Computed values

* thermal atomic layer deposition of rhodium on the Rh(111) surface with Rh(Me-amd)(CO)2 followed by O2 and then CH3OH, doses: 10 Pa for 2 s then 100 Pa for 10 s then 100 Pa for 10 s, with 5 s purges, Me-amd: N,N'-dimethylacetamidinate: a mean-field microkinetic model on r²SCAN+rVV10//rev-vdW-DF2 (worse than guessing on published processes) (remark: this model missed its lab check; the model has no sink for the precursor's carbon, so any that stays limits growth; the slab's lower magnetic state isn't used; no growth of Rh, with solid C favoured; that may be false, as this functional puts deposition too far uphill) net number of Rh atoms deposited per unit area per cycle at 100 °C 0.00 atoms/nm²
* thermal ALD of RhSi on Si-terminated MnP-type RhSi(011) (axes b < a < c) from RhCp(CO)2, then Si3H8, doses: 10 Pa for 2 s then 100 Pa for 10 s, with 5 s purges: a mean-field microkinetic model on rev-vdW-DF2 (worse than guessing on published processes) (remark: this model missed its lab check; the model has no sink for the precursor's carbon, so any that stays limits growth; no growth of RhSi, with solid SiC favoured; that may be false, as this functional puts deposition too far uphill) net number of Rh atoms deposited per unit area per cycle at 100 °C 0.00 atoms/nm², net number of Si atoms deposited per unit area per cycle at 100 °C 0.00 atoms/nm², net number of Rh atoms deposited per unit area per cycle at 200 °C 0.00 atoms/nm², net number of Si atoms deposited per unit area per cycle at 200 °C 0.00 atoms/nm²